DFT results

pristine Rh(111), surface Rh atom (bonded to 9 Rh, and to 2 C of the adsorbate; 0.2 Å above the adsorbate-free surface's top heavy atom; one of 2 alike) beside intact adsorbed CoCp2, coverage 1.01 per nm²
functional: PBEsol ΔSCF on r2SCAN+rVV10 geometries
remark: its lab check passed, but had no case like this; partly dissociated, with a bond stretched by over 18%; includes a rearrangement of the slab
core-level Rh 3d5/2 binding energy (from the Fermi level, calibrated to one measured line): 307.16 eV
core-level Rh 3d5/2 binding-energy shift (relative to the substrate's own line): -0.06 eV